Calculated properties

Ga2SiTe in I-42d, No. 122, [001] axis strained by +2%, remaining dimensions unchanged by HSE => theoretical band gap 1.38 eV
nickel monosilicide in Pmmn, No. 59 by OFR2 => theoretical band gap 0.00 eV; vs lab value: NiSi (Pnma): band gap 0 eV (metallic, no gap)
CaCdHf2O6 in Imm2, No. 44 by GW (G0W0 from PBEsol) => theoretical band gap 4.16 eV
TaZnGaGe in I-4m2, No. 119 by HSE => theoretical band gap 0.00 eV
Pb2Ti3O8 in C2/m, No. 12, (010)-plane biaxial strain: +1% by HSE => theoretical band gap 2.96 eV
lanthanum tantalate in I41/a, No. 88, (001)-plane biaxial strain: +3.6% by LAK => theoretical band gap 5.24 eV
RbIBr2 in R-3m, on the lattice of KIBr2 by TASK => theoretical band gap 2.70 eV
Ti4C3Si in Pmm2, No. 25 by HISS+SOC => theoretical band gap 0.00 eV